Calculated properties

CaNi2CuGa4 (R-3m, rhombohedral) was studied in DFT (r2SCAN), where its volume equals 16.0 Å³/atom.

K2TeI2Cl4 (I4/m, tetragonal) was studied in r2SCAN+rVV10, where its ΔH_f equals -1.29 eV atom⁻¹.

Within DFT (r2SCAN), LaMg6Sn2 (P4/mmm, tetragonal) is found to have a volume of 24.9 Å³/atom.

Within hybrid DFT (HSE06), YInS3 (Ama2, orthorhombic) is found to have a calculated E_g of 3.03 eV.

C15H12Cl4N4S4 (C2/c, monoclinic) was studied in r2SCAN+rVV10, where its mean atoms-in-molecules (AIM) charge on C equals 0.14 e, its mean atoms-in-molecules (AIM) charge on H equals 0.09 e, its mean atoms-in-molecules (AIM) charge on N equals -1.35 e, its mean atoms-in-molecules (AIM) charge on S equals 1.00 e and its mean atoms-in-molecules (AIM) charge on Cl equals -0.43 e.

Y2Ni3Ga (P6_3/mmc, hexagonal) was studied in DFT (r2SCAN), where its Bader volume averaged over Y sites equals 14.9 Å^3, its Bader volume averaged over Ni sites equals 16.4 Å^3 and its Bader volume averaged over Ga sites equals 16.9 Å^3.

Within hybrid DFT (HSE06), RuC3O3Br2 (C2/m, monoclinic) is found to have a calculated E_g (direct) of 3.50 eV and a calculated band gap with SOC of 3.40 eV.

Ti3Ga (I4/mmm, tetragonal) was studied in DFT (r2SCAN), where its lightness in the CIE L*a*b* color space equals 80, its a* value equals 0.00, its CIELAB b* (+ yellow, − blue) equals 1 and its C* (CIELAB color) equals 1.

Within DFT (r2SCAN), Y4UAs5 (I4/m) is found to have a magnetization M of 0.26 Bohr magnetons per atom.

Sc3IrC4 (Immm, orthorhombic) was studied in DFT (r2SCAN), where its abs. cross section per particle volume (small sphere in water, 400–700 nm) equals 11 μm²/μm³ and its abs. cross section per particle volume (small sphere in water, 700–1350 nm) equals 7.6 μm²/μm³.

Within DFT (r2SCAN), YMg7Cu5 (Imm2, orthorhombic) is found to have a mean atoms-in-molecules (AIM) charge on Y of 1.42 e, a mean atoms-in-molecules (AIM) charge on Mg of 1.28 e and a mean atoms-in-molecules (AIM) charge on Cu of -2.07 e.

Within r2SCAN+U, InNpO4 (Cmmm, orthorhombic) is found to have a number of 5s electrons per indium atom in filled states of 0.6, an occupied In 5s band centre relative to the VBM of -6.01 eV, a number of 5p electrons per indium atom in filled states of 0.7, an occupied In 5p band centre relative to the VBM of -4.26 eV, a number of 6d electrons per neptunium atom in filled states of 1.5 and an occupied Np 6d band centre relative to the VBM of -3.99 eV.

Within DFT (r2SCAN), Sr2Pt2Al3 (C2/m, monoclinic) is found to have a Fermi-level DOS including spin-orbit effects of 0.38 per eV per atom.

Within r2SCAN with spin–orbit coupling, Ag2MnSiSe4 (I-42m, tetragonal) is found to have a magnetic anisotropy energy density of 0.12 MJ/m³ and an E_MCA of 0.15 meV per magnetic atom.

PdCu14As (Amm2, orthorhombic) was studied in DFT (r2SCAN), where its ΔH_f equals 0.00 eV atom⁻¹.

Y2MgVO6 (R-3, rhombohedral) was studied in r2SCAN+U, where its minimum vanadium–oxygen bond distance d_min equals 1.92 Å, its minimum magnesium–oxygen bond distance d_min equals 2.03 Å and its minimum yttrium–oxygen bond distance d_min equals 2.22 Å.

Y5CoTe2 (Pnma) was studied in r2SCAN+rVV10, where its Bader volume averaged over Y sites equals 19.8 Å^3, its Bader volume averaged over Co sites equals 33.4 Å^3 and its Bader volume averaged over Te sites equals 39.2 Å^3.

Within DFT (r2SCAN), SrMg9Ga3 (C2/m) is found to have a minimum magnesium–gallium bond distance d_min of 2.86 Å, a first-neighbor distance r(Mg–Mg) of 2.96 Å and a minimum strontium–magnesium bond distance d_min of 3.53 Å.

Sc4Ir2Pd (R-3m) was studied in DFT (r2SCAN), where its Bader volume averaged over Sc sites equals 11.2 Å^3, its Bader volume averaged over Ir sites equals 32.8 Å^3 and its Bader volume averaged over Pd sites equals 21.3 Å^3.

La2YSb3 (Immm, orthorhombic) was studied in r2SCAN+rVV10, where its real permittivity ε′ at 633 nm equals 9.3 and its dielectric loss factor ε″ at 633 nm wavelength equals 9.9.

Within DFT (r2SCAN), ZrIrPt2 (P4/mmm, tetragonal) is found to have a volume of 15.9 Å³/atom.

Rb4EuI6 (R-3c, rhombohedral) was studied in r2SCAN+rVV10, where its energy offset ΔE to the next same-spin valence band equals 0.00 eV and its separation of the valence-band edges of the two spin channels equals 2.83 eV.

La4Sb2O (P2_1/m, monoclinic) was studied in r2SCAN+rVV10, where its mean atoms-in-molecules (AIM) charge on La equals 1.26 e, its mean atoms-in-molecules (AIM) charge on Sb equals -1.82 e and its mean atoms-in-molecules (AIM) charge on O equals -1.39 e.

Within DFT (r2SCAN), Ir2VTe6 (C2/m, monoclinic) is found to have a volume of 25.1 Å³/atom.